Computed values

| formula | case | method | remark | adsorption energy (negative if bound) [eV] |
|---|---|---|---|---|
| (benzene)(1,3-cyclohexadiene)ruthenium adsorbed on amorphous SiO2 with 4.1 F per nm² | not dissociated, surface concentration 0.69E14 cm-2 | RPBE-D3//r2SCAN+rVV10 | not checked against measurements; one small patch, and a learned potential made the glass; the surface is metastable, as it has a lower form | -0.64 |